Simulation summary

HSE06+D3 run on PtPS (Pbcn) (remark: with spin-orbit coupling) finished: energy above competing phases = 33 meV/atom
RPBE run on monazite-type LaAsO4 (remark: +0.37 eV on another face) finished: adsorption energy of H by RPBE = 0.61 eV
r2SCAN+rVV10 run on Pr12Ni6Cd (Im-3) finished: volume = 26.6 Å³/atom
band alignment in G0W0 (on r2SCAN's bands) run on Ga2GeTe (I-42d), (110) facet finished: ionisation energy by G0W0 at the most stable face = 5.38 eV, electron affinity by G0W0 = 4.21 eV
r2SCAN+U run on Ni15FeSi8O32 (C2/m) finished: bulk modulus = 223 GPa
r2SCAN run on EuY (P-3m1) finished: mean surface energy of the equilibrium shape = 0.729 J/m², share of the equilibrium shape on its main form of face = 23 %, flatness of the equilibrium shape = 1.18, elongation of the equilibrium shape = 1, sphericity of the equilibrium shape = 0.95, formation energy of a 5 nm particle = 0.231 eV per atom
r2SCAN run on CaSnO3 (C2/m), (001) surface finished: surface energy = 0.71 J/m2
a learned potential, on slabs that it relaxed and DFT didn't run on β-K2SO4-type Ba2SiO4 finished: mean surface energy of the equilibrium shape, from slabs that a learned potential relaxed and DFT didn't = 0.91 J/m², share of the equilibrium shape on its main form of face, from slabs that a learned potential relaxed and DFT didn't = 24 %, flatness of the equilibrium shape, from slabs that a learned potential relaxed and DFT didn't = 1.11, elongation of the equilibrium shape, from slabs that a learned potential relaxed and DFT didn't = 1.02, sphericity of the equilibrium shape, from slabs that a learned potential relaxed and DFT didn't = 0.947